Calculated properties

Within PET-OMat-S (machine-learned potential), TiNb5Co3Ni3 (Imm2) is found to have a formation energy of -0.16 eV/atom.
A Sb_Si center in strontium metasilicate (Pna2_1) (1/8 substitution) was studied in LDA (remark: doubtful: it includes the strain energy of another functional's geometry), where its substitution energy equals 6.51 eV.
Within PBEsol, a neutral V_Ba center in BaPdBiSb (P2_1/m) (periodic cell with 32 atoms) is found to have a mean outward shift of the defect site's first shell of neighbours of -0.018 Å and a largest shift of a host atom of 0.107 Å.
Within HSE06, the (010) surface plane of Ta11Nb (Cmmm) (film 20.9 angstroms in thickness) is found to have a density of states within about 0.2 eV of the Fermi level of 1.006 states/eV per atom.
Within r2SCAN, a neutral V_Rh center in Zr3IrRh2Zn3 (P31m) (periodic cell with 27 atoms) is found to have a density of states within about 0.4 eV of the Fermi level of 0.707 states/eV per atom.
Within r2SCAN, a neutral Ge vacancy (8-fold site) in Ru3PtNi3Ge4 (P3m1) (33-atom cell, from the pure elements) is found to have a formation energy of 2.91 eV.
Within HSE12, a Cd_Hg center in Cu2HgGeSe2Te2 (C2) (1/4 substitution) is found to have a density of states within about 0.4 eV of the Fermi level of 0.005 states/eV per atom.
Within TASK, the (001) surface of MgAgCu (P4/nmm) (10.0 Å film) is found to have a density of states within about 0.2 eV of the Fermi level of 0.305 states/eV per atom.
Within r2SCAN, the (010) surface of Au3Sn2 (Fdd2) (3.5 Å film) is found to have a mean distance to the nearest neighbour of 2.695 Å, a distance between the film's outermost nuclei of 2.571 Å and a shortest distance between two atoms of 2.679 Å.
The (100) surface plane of InGaSSe (Pmn2_1) (film 5.8 angstroms in thickness) was studied in PBEsol, where its surface energy equals 0.62 J/m2.
Within r2SCAN, dicopper tin trisulfide (Cm) is found to have a computed band gap of 0.00 eV.
Within PBEsol, the (11-20) surface plane of RuNi2Cu (P-6m2) (film 3.8 angstroms in thickness) is found to have a mean distance to the nearest neighbour of 2.374 Å, a distance between the film's outermost nuclei of 2.399 Å and a shortest distance between two atoms of 2.285 Å.
Within PBEsol, HfPd4In3 (I4/mmm) is found to have a lowest optical phonon at the zone centre (negative if imaginary) of 66.66 cm⁻¹.
Within vdW-DF, a neutral V_Ir center in ZrIrCo4 (F-43m) (24-atom supercell, elemental reference states) (remark: doubtful: it includes the strain energy of another functional's geometry) is found to have a formation energy of 2.64 eV.
The (010) surface of SrCa4O5 (C2/m) (5.1 Å film) was studied in HSE06, where its ionization energy equals 3.94 eV.
A S_Se center (next to 2 Hf and 1 Te) in a sheet of HfTeSe4 (1/24 substitution) was studied in HISS, where its ionization energy equals 6.19 eV.